Calculated properties

hydroxylated bixbyite In2O3(111) substrate with 3.4 × 10¹⁴ bridging OH groups/cm², surface O atom (bonded to 3 In; accepting an H bond from N; 0.4 Å below the adsorbate-free surface's top heavy atom) beside reacted Hf(NEtMe)4 (turned into C12H33HfN4 (with H from the slab, on O)), θ = 0.56 nm⁻² by r2SCAN+rVV10 (remark: other products may be lower) → shortest bond length O-In 2.13 Å, longest bond length O-In 2.22 Å, hydrogen-bond length from H to its acceptor (accepted from N) 1.74 Å